Calculated properties

formula  space group  method  remark  result
Al4Cu2Ir  Cmmm  PET-OMat-S (machine-learned potential)  -  lowest ω_opt(Γ) (< 0 if imaginary) 97.30 cm^-1
YLaO3  P-6m2  LDA  -  calculated bandgap 1.66 eV
Ga4N2PSb  Cm  r²SCAN  -  calculated bandgap 0.00 eV
Ti4AuAg  Cmmm  HISS+SOC  -  DOS within ~0.2 eV of EF 0.306 states/eV per atom
Au3RhMn4  I4/mmm  GGA-PBEsol  not the ground state  second-order elastic constant C13 143.4 GPa; second-order elastic constant C33 177.6 GPa; second-order elastic constant C44 88.82 GPa; maximum site-projected spin moment 3.825 Bohr magnetons; Voigt-Reuss-Hill Poisson ratio ν_VRH 0.361; speed of sound (longitudinal, polycrystalline) 3.949 km s⁻¹
RhYC2  Amm2  GGA-PBEsol  -  calculated bandgap 0.00 eV
Sn2Ru3Si  Cmmm  GGA-PBEsol  -  Debye temperature from elastic wave velocities 331.4 K
PbSi5C6  Pmm2  GGA-PBEsol  -  average volume per atom 11.4 Å³/atom